r2SCAN on r2SCAN+rVV10 geometries run on clean Mo(110), surface Mo atom (bonded to 10 Mo, and to C of the adsorbate; level with the adsorbate-free surface's top heavy atom; one of 2 alike) beside the adsorbed product of the step InMe3 → InMe2* + Me*, adsorption density 0.89 nm⁻² (remark: the product may have lower forms) finished: Bader charge of Mo (ground state) = 0.18 e, Bader charge of Mo (with the core hole, counting its charge) = -0.27 e, range of the initial-state Mo 3d5/2 shifts over the like atoms (highest less lowest) = 0.08 eV